Computed values

amorphous In-Zn-O with In:Zn = 5:1, In atom (bonded to 6 O; to 5 O without the defect; 2.77 Å from the defect) at interstitial H (charge -1; as a hydroxyl; nearest metals In at 2.5 Å, In at 2.6 Å, In at 2.6 Å, In at 2.8 Å and In at 2.9 Å) by DFT-r2SCAN (remark: such values missed their lab check, which had only other elements; a learned potential made the glass; it may ionize in a larger cell; metals trap two of the electrons, and in HSE06 such forms are almost never as stable as charge +1; the sign means little, as η is near 1) => nuclear quadrupole interaction constant C_Q(¹¹⁵In) 337 MHz, EFG tensor asymmetry 0.98
amorphous 2:1:2 indium-gallium-zinc oxide, In atom (bonded to 4 O; 3.13 Å from the defect) at two interstitial H from a split H2 (charge 0; as one H on metal and a hydroxyl; the metals nearest to either H are Zn at 1.6 Å, In at 2.7 Å, In at 2.8 Å, Zn at 2.8 Å and In at 3.1 Å) by HSE06 on r²SCAN geometries (remark: such values missed their lab check, which had only other elements; a learned potential made the glass) => nuclear quadrupole interaction constant C_Q(¹¹⁵In) -311 MHz
amorphous In-Ga oxide (In:Ga = 2:1), In atom (bonded to 6 O; 3.25 Å from the defect) at an O vacancy holding one H (charge -1; as H on metal; the missing O was bonded to 2 In and 1 Ga; nearest metals Ga at 1.8 Å, In at 2.0 Å, In at 2.4 Å, In at 3.4 Å and In at 3.5 Å) by HSE06 on r²SCAN geometries (remark: such values missed their lab check, which had only other elements; a learned potential made the glass; it may ionize in a larger cell; metals trap two of the electrons, and in HSE06 such forms are almost never as stable as charge +1; includes a lasting rearrangement of the glass) => nuclear quadrupole interaction constant C_Q(¹¹⁵In) 54 MHz
amorphous In-Ga oxide (In:Ga = 3:1), In atom (bonded to 6 O; 3.22 Å from the defect) at an O vacancy (charge +2; the missing O was bonded to 2 In and 1 Ga; nearest metals Ga at 2.0 Å, In at 2.5 Å, In at 3.0 Å, In at 3.2 Å and Ga at 3.4 Å) by HSE06 on r²SCAN geometries (remark: such values missed their lab check, which had only other elements; a learned potential made the glass; includes a lasting rearrangement of the glass) => nuclear quadrupole interaction constant C_Q(¹¹⁵In) -179 MHz
amorphous 3:2:1 indium-gallium-zinc oxide, In atom (bonded to 5 O; 3.93 Å from the defect) at an O vacancy (charge 0; the missing O was bonded to 3 In and 1 Ga; nearest metals Ga at 1.6 Å, In at 2.0 Å, In at 2.6 Å, In at 2.6 Å and In at 3.6 Å) by DFT-r2SCAN (remark: such values missed their lab check, which had only other elements; a learned potential made the glass) => nuclear quadrupole interaction constant C_Q(¹¹⁵In) -275 MHz, EFG tensor asymmetry 0.58
amorphous 10:1:1 indium-gallium-zinc oxide, In atom (bonded to 6 O; 3.54 Å from the defect) at an O vacancy (charge 0; the missing O was bonded to 2 In, 1 Ga and 1 Zn; nearest metals In at 1.4 Å, Ga at 1.7 Å, In at 2.5 Å, Zn at 2.6 Å and In at 3.5 Å) by LAK on r²SCAN geometries (remark: such values missed their lab check, which had only other elements; a learned potential made the glass) => nuclear quadrupole interaction constant C_Q(¹¹⁵In) -147 MHz
amorphous In-Zn-O with In:Zn = 1:2, In atom (bonded to 5 O; to 6 O without the defect; 2.67 Å from the defect) at an O vacancy (charge +2; the missing O was bonded to 2 In and 2 Zn; nearest metals Zn at 2.3 Å, Zn at 2.3 Å, In at 2.7 Å, In at 3.0 Å and Zn at 3.0 Å) by DFT-r2SCAN (remark: such values missed their lab check, which had only other elements; a learned potential made the glass) => nuclear quadrupole interaction constant C_Q(¹¹⁵In) 206 MHz, EFG tensor asymmetry 0.77
amorphous 3:1:1 indium-gallium-zinc oxide, In atom (bonded to 5 O; 2.85 Å from the defect) at interstitial H (charge -1; as a hydroxyl; nearest metals In at 2.6 Å, Zn at 2.8 Å, In at 2.8 Å, In at 2.9 Å and In at 3.0 Å) by LAK on r²SCAN geometries (remark: such values missed their lab check, which had only other elements; a learned potential made the glass; it may ionize in a larger cell; metals trap two of the electrons, and in HSE06 such forms are almost never as stable as charge +1; includes a lasting rearrangement of the glass) => nuclear quadrupole interaction constant C_Q(¹¹⁵In) -300 MHz
amorphous In-Ga-Zn oxide (In:Ga:Zn = 2:3:1), In atom (bonded to 6 O; 3.44 Å from the defect) at interstitial H (charge +1; as a hydroxyl; nearest metals Ga at 2.4 Å, Ga at 2.5 Å, Ga at 2.9 Å, Ga at 2.9 Å and In at 3.4 Å) by LAK on r²SCAN geometries (remark: such values missed their lab check, which had only other elements; a learned potential made the glass) => nuclear quadrupole interaction constant C_Q(¹¹⁵In) 232 MHz
amorphous In-Zn-O with In:Zn = 1:1, In atom (neighbours O at 2.09, 2.15, 2.18, 2.23 and 2.55 Å; H at 1.82 Å; nearest metal Zn at 2.80 Å; 1.82 Å from the defect) at an O vacancy with one H 3.4 Å away (charge -1; as H on metal; the missing O was bonded to 3 In and 1 Zn; the metals nearest to the vacant site are Zn at 1.6 Å, In at 1.9 Å, In at 1.9 Å, In at 2.8 Å and In at 3.4 Å) by LAK on r²SCAN geometries (remark: such values missed their lab check, which had only other elements; a learned potential made the glass; it may ionize in a larger cell; metals trap two of the electrons, and in HSE06 such forms are almost never as stable as charge +1) => nuclear quadrupole interaction constant C_Q(¹¹⁵In) -225 MHz, EFG tensor asymmetry 0.59
amorphous 1:1:2 indium-gallium-zinc oxide, In atom (bonded to 5 O; to 6 O without the defect; 2.30 Å from the defect) at an O vacancy (charge +2; the missing O was bonded to 4 In; nearest metals In at 2.3 Å, In at 2.4 Å, In at 2.4 Å, Zn at 2.8 Å and In at 3.3 Å) by DFT-r2SCAN (remark: such values missed their lab check, which had only other elements; a learned potential made the glass; includes a lasting rearrangement of the glass) => nuclear quadrupole interaction constant C_Q(¹¹⁵In) -171 MHz, EFG tensor asymmetry 0.36
amorphous In-Ga-Zn oxide (In:Ga:Zn = 5:1:6), In atom (with a share of the trapped electrons; neighbours O at 2.10, 2.15, 2.18 and 2.58 Å; nearest metal Zn at 2.65 Å; 4.13 Å from the defect) at interstitial H (charge -1; as a hydroxyl; nearest metals Zn at 2.5 Å, Zn at 2.6 Å, Ga at 2.6 Å, Zn at 2.7 Å and Zn at 3.0 Å) by DFT-r2SCAN (remark: such values missed their lab check, which had only other elements; a learned potential made the glass; it may ionize in a larger cell; metals trap two of the electrons, and in HSE06 such forms are almost never as stable as charge +1; includes a lasting rearrangement of the glass) => nuclear quadrupole interaction constant C_Q(¹¹⁵In) -272 MHz, EFG tensor asymmetry 0.65
amorphous In-Zn-O with In:Zn = 2:1, In atom (bonded to 5 O; to 6 O without the defect; 3.94 Å from the defect) at an O vacancy (charge +2; the missing O was bonded to 3 In and 1 Zn; nearest metals In at 2.3 Å, Zn at 2.4 Å, In at 2.7 Å, In at 2.8 Å and In at 3.0 Å) by HSE06 on r²SCAN geometries (remark: such values missed their lab check, which had only other elements; a learned potential made the glass; includes a lasting rearrangement of the glass) => nuclear quadrupole interaction constant C_Q(¹¹⁵In) 270 MHz
amorphous In-Ga-Zn oxide (In:Ga:Zn = 1:3:2), In atom (bonded to 5 O; 3.25 Å from the defect) at an O vacancy (charge +2; the missing O was bonded to 2 Ga and 1 Zn; nearest metals Ga at 2.0 Å, Zn at 2.2 Å, Ga at 2.2 Å, Ga at 2.9 Å and Ga at 2.9 Å) by LAK on r²SCAN geometries (remark: such values missed their lab check, which had only other elements; a learned potential made the glass) => nuclear quadrupole interaction constant C_Q(¹¹⁵In) -357 MHz
amorphous 2:1:3 indium-gallium-zinc oxide, In atom (with a share of the trapped electrons; neighbours O at 2.16, 2.19, 2.25 and 2.35 Å; nearest metal Zn at 2.81 Å; 1.76 Å from the defect) at an O vacancy (charge 0; the missing O was bonded to 2 In and 2 Zn; nearest metals Zn at 1.4 Å, In at 1.8 Å, Zn at 1.9 Å, In at 2.5 Å and In at 3.5 Å) by LAK on r²SCAN geometries (remark: such values missed their lab check, which had only other elements; a learned potential made the glass) => nuclear quadrupole interaction constant C_Q(¹¹⁵In) -143 MHz, EFG tensor asymmetry 0.39
amorphous In2O3 (a-In2O3), In atom (bonded to 6 O at 2.06 to 2.47 Å), quenched, defect-free, sample ID 5 by LAK on r²SCAN geometries (remark: such values missed their lab check, which had only other elements; a learned potential made the glass) => nuclear quadrupole interaction constant C_Q(¹¹⁵In) 268 MHz